Simulation summary

NbWS4 [Cm], sheet, 1 layer / optB86b-vdW / N(E) within ~0.2 eV of EF: 0.465 states/eV per atom
WN [P63/mmc], (10-10) surface, 9.8 Å film / DFT-PBEsol / N(E) within ~0.2 eV of EF: 0.288 states/eV per atom
CoNi2Si6 [Immm], (100) surface, 7.6 Å film / DFT (LDA) / N(E) within ~0.2 eV of EF: 0.284 states/eV per atom
monoclinic IrTe2(001) [C2/m, #12], 8.8 Å film / DFT-PBE / N(E) within ~0.2 eV of EF: 0.314 states/eV per atom
orthorhombic WNb [Cmmm, #65] / DFT-PBEsol / N(E) within ~0.2 eV of EF: 0.611 states/eV per atom / avg. Fermi velocity vF: 7.639 10⁵ m/s
BiFeO3 [R3c] / DFT-PBEsol (remark: not the ground state) / N(E) within ~0.2 eV of EF: 0.587 states/eV per atom / spin polarization near EF: -63.68 % / maximum spin magnetic moment on a single atom: 2.598 μB [observed: ordered moment = 3.8 μB (for Fe, approximate)]
L11 CuPt / AM05 / N(E) within ~0.2 eV of EF: 0.452 states/eV per atom / avg. Fermi velocity vF: 7.123 10⁵ m/s
tetragonal Ru2NbTi(110) [P4/mmm, #123], 8.6 Å film / revPBE (remark: doubtful) / N(E) within ~0.2 eV of EF: 0.771 states/eV per atom
monoclinic FeMnB8(110) [P2/m, #10], 7.5 Å film / DFT-PBE / N(E) within ~0.2 eV of EF: 0.323 states/eV per atom / spin polarization near EF: -20.27 % / maximum spin magnetic moment on a single atom: 0.488 μB
L12-ordered Au3Cu / DFT-PBEsol (remark: doubtful) / N(E) within ~0.2 eV of EF: 0.243 states/eV per atom
orthorhombic MoW3(010) [Immm, #71], 8.9 Å film / DFT-r2SCAN / N(E) within ~0.2 eV of EF: 0.697 states/eV per atom
NiSi2 [Fm-3m], (110) surface, 9.5 Å film / vdW-DF2 / N(E) within ~0.2 eV of EF: 0.312 states/eV per atom
epsilon-Ti2N / DFT-PBEsol / N(E) within ~0.2 eV of EF: 0.499 states/eV per atom
TiSi, slab model of the (001) surface, about 10 Å thick / LDA (VWN) / N(E) within ~0.2 eV of EF: 0.831 states/eV per atom
CeAgCuGe2 [I-4m2] / DFT-PBE (remark: doubtful) / N(E) within ~0.2 eV of EF: 1.294 states/eV per atom
tetragonal Bi2GaIn [P-4m2, #115] / PBE+D3(BJ) (remark: doubtful) / N(E) within ~0.2 eV of EF: 0.249 states/eV per atom
monoclinic CuCo [C2/m, #12] / DFT-PBE / N(E) within ~0.2 eV of EF: 0.831 states/eV per atom / avg. Fermi velocity vF: 3.084 10⁵ m/s / spin polarization near EF: -59.78 % / maximum spin magnetic moment on a single atom: 1.653 μB
monoclinic CoGe [C2/m] / DFT-PBEsol / N(E) within ~0.2 eV of EF: 0.564 states/eV per atom
Zr2TaC2N [I4/mmm] / DFT (LDA) / N(E) within ~0.2 eV of EF: 0.289 states/eV per atom
alpha-ThSi2(110), 4.3 Å film / DFT-PBEsol / N(E) within ~0.2 eV of EF: 0.612 states/eV per atom
monoclinic Al3Cu4(100) [C2/m, #12], 12.7 Å film / DFT-PBEsol / N(E) within ~0.2 eV of EF: 0.286 states/eV per atom
monoclinic Ta2Nb4C3 [C2/m, #12] / DFT-r2SCAN / N(E) within ~0.2 eV of EF: 0.262 states/eV per atom
Bi3Sb [Cm] / DFT-PBE (remark: doubtful) / N(E) within ~0.2 eV of EF: 0.090 states/eV per atom
orthorhombic NbWO4(010) [Cmmm, #65], 3.5 Å film / DFT-r2SCAN / N(E) within ~0.2 eV of EF: 0.462 states/eV per atom